Zn-doped wurtzite AlN with 18.8% cation substitution and compensating N vacancies on 6.25% of N sites (fully relaxed, single Al₃₉Zn₉N₄₅ SQS, single domain) was studied in r²SCAN+rVV10 (remark: not checked against measurements), where its stiffness coefficient C11 equals 320 GPa, its stiffness coefficient C12 equals 123 GPa, its stiffness coefficient C13 equals 100 GPa, its stiffness coefficient C33 equals 304 GPa and its stiffness coefficient C44 equals 93 GPa.